First-principles data

[RPBE ΔSCF on r²SCAN+rVV10 geometries] bare Ir(111), O atom (in C10H9Co2O4; bonded to C; O-C 1.17 Å; one of 2 alike) of reacted dicobalt hexacarbonyl tert-butylacetylene (split into C10H9Co2O4 (on Ir), 2 × CO (on Ir) and H (on Ir)), coverage 0.63 per nm² (remark: its lab check passed, but had no case like this; other products may be lower): binding energy of the O 1s photoemission line (zero at the Fermi level, calibrated using one measured line) = 530.91 eV
[RPBE//r²SCAN+rVV10] (101) face of α-cristobalite (SiO2) bearing 4.9 single silanols (≡Si–OH) per square nanometre, reaction O-H* + Nb(OEt)5 → O-Nb(OEt)4* + EtOH (first ligand exchange), 1.63 nm² cell (remark: not checked against measurements): reactant adsorption energy (negative if bound) = 0.37 eV, ΔE_rxn (separated reactants → separated products) = -0.02 eV, overall reaction energy at the most favourable site found (isolated reactants → isolated products) = 0.23 eV, energy of reaction with all products still adsorbed, relative to the isolated reactants = 0.02 eV, volatile by-product desorption energy = -0.04 eV
[DD-PBE0 on HSE06 geometries] monoclinic ZrO2, point defect In_Zr, charge 0, spin 1/2, about C1 symmetry, nucleus: O with 2 Zr at 2.09 to 2.13 Å and 1 O at 2.33 Å, with the most spin (remark: a lower, rearranged state exists): ¹⁷O hyperfine coupling (Axx + Ayy + Azz)/3 = -42.4 MHz, ¹⁷O anisotropic HFCC A_aniso (A∥ = A_iso + 2A_aniso) = -98.0 MHz, ¹⁷O quadrupolar coupling constant CQ = -11.7 MHz, net unpaired spin inside the atomic Voronoi polyhedron = 0.634 electrons
[rev-vdW-DF2] Rh(C2H4)2Cp adsorbed on Rh(211) precovered with 1.7 (Cp) per nm², 1.78 nm² cell (remark: the search may have missed a lower arrangement of the layer): sum of net atomic Bader charges over the adsorbate = -0.38 e, adsorption-induced work function shift Δφ = -0.25 eV, upper end of the adsorbate's harmonic vibrational spectrum = 3095 cm-1
[harmonic transition-state theory on r²SCAN+rVV10//rev-vdW-DF2] reaction Mo(CH3NCH2)(N(CH3)2)* → Mo(N(CH3)2)* + CH3NCH2* on Si-terminated Mo3Si(110) precovered with 14.8 Si per nm², 1.35 nm² cell (remark: the same calculation in rev-vdW-DF2 missed its lab check on clean surfaces' barriers; the surface itself rearranges; the layer has a lower arrangement that the search missed; the saddle has no imaginary mode on a rigid slab): lg(k_fwd/s⁻¹) at 200 °C = 6.8, lg(k_fwd/s⁻¹) at 300 °C = 7.9, lg(k_fwd/s⁻¹) at 400 °C = 8.7, log10 of the reverse rate constant in s⁻¹ at 300 °C, per site at unit coverages = 0.8
[r²SCAN+rVV10] unsupported (101) thin film of I41/amd anatase TiO2 with a thickness of 6 metal-atom layers, 2×1 cell, bare, doped with 1 Y for Ti and 1 interstitial H per 39 Å² cell, dopants in the outermost cation layer (remark: not checked against measurements; the k-mesh can miss a band edge): IP (surface near the dopants) = 6.17 eV, ionisation potential of the surface furthest from the dopants = 7.67 eV, E_vac − E_CBM at the surface near the dopants = 3.56 eV, electron affinity of the far surface = 5.07 eV, calculated electronic band gap (counting any surface states) = 2.61 eV
[RPBE//r²SCAN+rVV10] NiCl2(10-14) with a single NiCl2 unit added, reaction Ni* + Cl* + C2H6(g) → Ni(C2H5)* + HCl(g) at the added Ni atom (originally bonded to 4 Cl), 1.44 nm² cell (remark: not checked against measurements; its electronic state is in doubt): ligand uptake energy (negative = exothermic) = 0.83 eV
[r²SCAN+rVV10] planar-constrained hexagonal h-AlN with 8.33% of the cations replaced by Ca and 8.33% by Hf, clamped to the wurtzite phase's (0001) plane at -1% biaxial strain, one quasi-random Al40Ca4Hf4N48 cell: effective coordination number (ECN) of N = 3.2, average bond length of N = 1.835 Å
[r²SCAN with a full core hole] amorphous In-Zn oxide (In:Zn = 1:5), O atom (of those within 4 Å) whose 1s level changes most at an O vacancy (charge 0) (remark: such values missed their lab check; a learned potential made the glass; some sites may ionize in a larger cell; some sites include a lasting rearrangement of the glass): average defect-induced shift in the oxygen K-edge absorption onset over 24 sites, each referenced to the same atom without the defect = -0.24 eV, O K-edge absorption onset shift relative to the same atom without the defect, minimum over 24 sites = -0.98 eV, shift of the O K-edge absorption threshold with respect to the same atom in the absence of the defect, maximum across 24 sites = 0.48 eV, O K-edge onset shift std. dev. (1σ, 24 sites) = 0.32 eV, average defect-induced shift in the oxygen K-edge absorption onset over the 9 sites with 1 In and 3 Zn bonded neighbours, each referenced to the same atom without the defect = -0.25 eV, mean O K-edge threshold shift with respect to the defect-free structure at the same site, 8 sites bonded to 4 Zn = -0.13 eV
[LDA] SrTiO3 (perovskite, 8 f.u. cell, 1 Na in place of Sr, 1 Ta in place of Ti), one quasi-random cell, stress-free, space group Cm, pseudocubic axes a ≤ b ≤ c (remark: not checked against measurements; the cell is polar, so this may be a frozen ferroelectric's response; its symmetry isn't settled; omits the quantum motion that keeps real SrTiO3 non-polar; includes local shifts around the defects): polarization estimated from nominal ionic charges = 10.3 μC/cm2
[r²SCAN on r²SCAN+rVV10 geometries] TiSi2O6 in the amorphous state, one CH4 molecule (remark: not checked against measurements; a learned potential made the glass; in some cells a lower path may be missing): median permeation activation energy EP (5 cells, maximum along the most favorable pathway through the glass, measured from the free gas) = 2.11 eV
[r²SCAN] an extra Na atom in amorphous W64B20N16, relaxed from the largest voids, mean over sites (remark: this method missed its lab check; a learned potential made the glass; single hops understate the barrier to diffusion): single-hop diffusion barrier, easiest hop = 1.54 eV, saddle-point energy of the lowest-barrier hop relative to bulk Na = 4.09 eV
[DD-PBE0 on HSE06 geometries] α-Al2O3 [R-3c], C on O's site next to Y on Al's site, charge -1, spin 1/2, about C1 symmetry, nucleus: Al with 5 O at 1.85 to 2.04 Å and 1 C at 1.91 Å, 1.91 Å from the atom with the most spin: e²qQ/h of ²⁷Al = -14.7 MHz, net unpaired spin inside the atomic Voronoi polyhedron = 0.011 electrons
[HSE06] ordered Mg0.125Zn0.875Se [#216], point defect Bi_Se, an ordered alloy, on the 16e site with 4 Zn neighbours at a mean 2.47 Å (remark: a charge may not be stable; not checked against measurements): most positive thermodynamically stable charge state = 2 e
[r²SCAN ΔSCF on r²SCAN+rVV10 geometries] Si0.5Ge0.5(100)-p(2×2) (clean, asymmetric-dimer model), surface Ge atom (bonded to 2 Si and Ge, and to Cl of the adsorbate; 0.5 Å below the adsorbate-free surface's top heavy atom) beside reacted ClF3 (split into Cl (on Ge) and 3 × F (on Si)), coverage 0.82 per nm² (remark: one random arrangement of the alloy; a 3p hole stands in for the 3d one; other products may be lower): Ge 3d5/2 binding energy (referenced to the vacuum level of the adsorbate-free surface, calibrated to one measured line) = 34.49 eV, XPS chemical shift of Ge 3d5/2 from the substrate component = 0.57 eV, ΔBE_initial(Ge 3d5/2) vs. substrate peak = 0.35 eV, final-state contribution to the Ge 3d5/2 core-level shift relative to the substrate peak = 0.22 eV
[r²SCAN] MoC [#187], Rh diffusing by the vacancy mechanism, on C's site, paired with a vacancy of C: net atomic charge of Rh from Bader analysis, lowest-energy state = -0.52 e, magnetic moment of the rhodium atom in the minimum-energy configuration = 0 Bohr magnetons, relaxation volume in the lowest-energy state = 10.9 Å^3, nearest rhodium-molybdenum separation in the lowest-energy state = 2.36 Å, nearest rhodium-carbon separation in the lowest-energy state = 2.37 Å
[HSE06] ZnO, Va_Zn-S_O associate, charge -1, spin 1/2, about Cs symmetry, nucleus: Zn with 3 O at 1.95 to 1.96 Å and 1 S at 2.30 Å, 2.3 Å from the atom with the most spin, mean of 2 alike (remark: this charge is never the stable one): ⁶⁷Zn electric quadrupole coupling e²qQ/h = 13.3 MHz, asymmetry parameter η = 0.61, net unpaired spin inside the atomic Voronoi polyhedron = 0.023 electrons, s-projected spin magnetization within the atom's PAW sphere = -0.002 electrons, p-orbital spin population in the atom's PAW sphere = 0.004 electrons, atomic d spin population ρd (PAW sphere) = 0.011 electrons
[r²SCAN+rVV10//rev-vdW-DF2] reaction Ti(C6H6)2* → Ti(cyclo[CCHCHCHCHCH])(C6H6)* + H* on Si-terminated C54-TiSi2(111) precovered with 5.5 I per nm², 1.82 nm² cell (remark: the same calculation in rev-vdW-DF2 missed its lab check on clean surfaces' barriers; the barrier may be too low, as DFT didn't follow the whole path): intrinsic activation energy of the surface step, from the adsorbed reactant = 0.98 eV
[r²SCAN-D4/SMD//B3LYP-D4] aqueous-phase scission of the tin–oxygen bond in Sn(OH)3-OSn(OH)3 (a molecular model for SnO2) by HF, 6 further explicit waters, etchant at 1 mol/L, a path on which the metal first binds the new group (remark: this method missed its lab check; the vibrations don't confirm a saddle; includes the metal's uptake of water; the metal may hold too few waters; forms with a further bridge, which can be much lower, were left out): Gibbs energy ΔG of the Sn–O bond-breaking transition state TS3 at 25 °C referenced to infinitely separated reactants = -100.9 kJ mol⁻¹
[PBEsol on r²SCAN geometries] single Ni interstitial in bond-switching amorphous SiO2 of ordinary density, charge +2, Fermi level at mid-gap, mean over cells' lowest sites (remark: not checked against measurements; the glass is a bond-switching model): E_sol (ref. bulk Ni) = 5.03 eV, solution energy referenced to the isolated Ni atom = -0.43 eV
[LAK ΔSCF on r²SCAN geometries] amorphous gallium-zinc oxide (2:1 Ga:Zn), O atom (neighbours Ga at 1.83 Å (which has 4 O), Zn at 1.89 Å (3 O), Zn at 2.06 Å (4 O); 3.32 Å from the defect) at an O vacancy (charge 0; the missing O was bonded to 2 Ga and 1 Zn; nearest metals Ga at 1.2 Å, Ga at 1.5 Å, Zn at 2.7 Å, Ga at 3.5 Å and Zn at 3.6 Å) (remark: not checked against measurements; a learned potential made the glass; includes a lasting rearrangement of the glass): O 1s core-level binding energy shift relative to the O average in the defect-free film = -0.51 eV
[ωB97M-V/SMD//B3LYP-D4 with no outer waters] [TaO(C7H4O3)(OH)2(H2O)]- (solvent: water), distorted octahedral, singlet, ligand bound by 1 carboxyl O and 1 phenolic O; ligand, in any protonation state: salicylate: partial charge on Ta from IAO population analysis = 1.87 e, intrinsic atomic orbital charge on the salicylate ligand = -1.23 e, IAO charge per coordinated OH group (avg.) = -0.47 e, IAO partial charge on the oxo oxygen = -0.82 e, IAO charge on the water ligand = 0.12 e, IAO partial charge of the most positively charged hydrogen atom = 0.429 e
[r²SCAN] a-InGaZnO (In:Ga:Zn = 3:2:1), Zn atom (with a share of the trapped electrons; neighbours O at 1.96, 2.06 and 2.16 Å; nearest metal Ga at 2.33 Å; 1.83 Å from the defect) at an O vacancy holding one H (charge -1; as H on metal; the missing O was bonded to 1 In, 1 Ga and 2 Zn; nearest metals Ga at 1.8 Å, Zn at 1.8 Å, In at 2.4 Å, Zn at 2.4 Å and Ga at 2.6 Å) (remark: not checked against measurements; a learned potential made the glass; it may ionize in a larger cell; metals trap two of the electrons, and in HSE06 such forms are almost never as stable as charge +1; without the cell's charged background, about 0.2 eV higher per unit of positive charge; with the core hole its sign may differ): ΔEB(Zn 1s, initial state) with respect to the pristine-film Zn average = 0.58 eV, initial-state zinc 1s core-electron binding energy minus that of the same atom without the defect = 0.21 eV
[rev-vdW-DF2//r²SCAN+rVV10] F-covered W(110) (0.9 F atoms per nm² on the terrace), etch step *WO + *F → WOF(g) (the W is an adatom, and takes F from the terrace), 1.13 nm² cell (remark: not checked against measurements; a higher saddle may lie on the way; the saddle may be that of another motion): activation barrier = 0.22 eV, transition-state energy relative to the adsorbed products = 1.15 eV
[r²SCAN ΔSCF] m-HfO2, Zr_Hf-Ta_Hf associate, charge +1, atom: Ta with 7 O at 1.94 to 2.21 Å, part of the defect (remark: such values missed their lab check, which had only other elements; the frozen core may make Ta's shifts 10 to 20% too large): Ta 4f core-level binding energy shift relative to substitutional Ta on the Hf site in charge state +1 = -0.02 eV, initial-state contribution to the Ta 4f core-level shift relative to substitutional Ta on the Hf site in charge state +1 = -0.02 eV, final-state screening term in ΔEB(Ta 4f) relative to Ta_Hf(q = +1) = 0.00 eV
[PBEsol ΔSCF on r²SCAN+rVV10 geometries] clean Cu(111) surface, Ge atom (in GeH3; bonded to 3 H, and to 3 Cu of the surface) of the adsorbed product of the step GeH4 → GeH3* + H*, coverage 1.14 per nm² (remark: its lab check passed, but had no case like this; a 3p hole stands in for the 3d one; the product may have lower forms): binding energy of the Ge 3d5/2 photoemission line (zero at the Fermi level, calibrated using one measured line) = 29.36 eV
[RPBE//rev-vdW-DF2] SiH(CH3)3* → Si(CH3)3* + H* on Mo(110) precovered with 4.5 N(CH3)2/nm², 1.12 nm² cell (remark: the layer rearranges into a higher form than its reference, and a lower one may exist; the clean surface's value is doubtful): ΔEa,app (covered − clean), with gas-phase reference states = 2.21 eV
[B3LYP-D4/C-PCM] the third intermediate in the aqueous cleavage of the Si-N bond of Si(NH2)2-NH in the ring Si(NH2)2NH(SiH2NH)3 (a cluster model of silicon nitride) by water, 3 further explicit waters, in pure water, associative path; at this point: adduct: silicon–nitrogen separation along the bond to the leaving group = 2.071 Å, d(Si–O) of the new bond = 1.611 Å, ∠(new bond, bond to LG) = 92 deg
[r²SCAN with HSE06 band edges + a polaron self-interaction correction] ordered Hf0.5Zr0.5O2 [#2], point defect Sr_Hf, an ordered alloy (remark: a charge may not be stable): no-phonon line energy for electron trapping by the defect in charge state -1 = 4.08 eV, Franck-Condon shift dFC for capture of an electron by a center of charge -1 = 1.32 eV, avg. phonon energy (e⁻ capture at q = -1) = 65 meV, lower limit of the Huang-Rhys parameter for electron capture at q = -1 = 20.4, classical activation energy for non-radiative electron capture by a centre of charge -1 = 1.43 eV, PL FWHM (300 K, electron capture, initial charge -1) = 0.75 eV
[HSE06 on r²SCAN geometries] amorphous Ga-Zn oxide (Ga:Zn = 1:1), O atom (bonded to 1 Ga and 2 Zn; 2.72 Å from the defect) at an O vacancy holding one H (charge -1; as H on metal; the missing O was bonded to 2 Ga and 1 Zn; nearest metals Ga at 1.8 Å, Ga at 1.8 Å, Zn at 2.4 Å, Zn at 3.0 Å and Zn at 3.3 Å) (remark: such values missed their lab check; a learned potential made the glass; metals trap two of the electrons): NQCC C_Q for ¹⁷O = 5.49 MHz
[r²SCAN] wurtzite CdSe (P63mc) with Al on 1.39% of the Cd sites (2.4×10²⁰ cm⁻³), periodic array of neutral dopants, at the undoped r2SCAN+rVV10 lattice, no spin-orbit coupling (remark: the same calculation in HSE06 missed its lab check): c-axis optical effective mass of the undoped host at the same electron density in the rigid-band approximation = 0.243 m_0, optical effective mass for E ⊥ c (pure host, rigid bands, equal electron count) = 0.270 m_0
[LAK on r²SCAN geometries] Ge (Fd-3m) with Zn on 3.12% of the Ge sites (1.4×10²¹ cm⁻³), periodic array of neutral dopants, at the undoped r2SCAN lattice, no spin-orbit coupling, conduction band edge taken at L (remark: the same calculation in HSE06 missed its lab check): calculated Eg(charged) − Eg(neutral) for the undoped host with as many holes in jellium = 0.014 eV, optical bandgap increase of the undoped host with as many holes in a homogeneous neutralizing background = 1.207 eV, optical effective mass m*_opt of the dopant-free host with as many holes and a uniform neutralizing background = 0.375 m_0, unscreened Drude plasma frequency of the pure host with equivalent jellium-compensated hole doping = 3.17 eV